Simulation summary

α-cristobalite SiO2(101) with 2.4 OSiMe3 and 2.4 OH per nm², F atom (in F3S; bonded to S; F-S 1.59 Å) of reacted SF4 (split into CH3F3S (with CH3 from the slab, with no bond to the surface) and F (on Si)), coverage 0.61 per nm² | PBEsol ΔSCF on r2SCAN+rVV10 geometries (remark: its lab check passed, but had no case like this; one of several forms of this termination; other products may be lower) | binding energy E_b of the fluorine 1s level with respect to the vacuum level of the surface without adsorbates (calibrated to one measured line): 692.29 eV
HfO2(001) (monoclinic, aminated, 3.8 bridging NH2 + 3.8 bridging OH per nm²), surface Hf atom (bonded to 6 O, and to F of the adsorbate; 1.6 Å below the adsorbate-free surface's top heavy atom) beside reacted F2 (split into F (on N) and F (on Hf)), coverage 0.95 per nm² | HSE06 ΔSCF on r2SCAN+rVV10 geometries (remark: its lab check passed, but had no case like this; the surface is metastable, as it has a lower form; other products may be lower; less sure for a transition metal in a compound) | ΔBE(Hf 4f7/2) vs. the substrate peak: 0.23 eV